DFT results

We ran v2-sregTM on the (100) surface of CoPt2Cu [I4/mmm] (7.6 Å film) and found that its work function is 5.15 eV.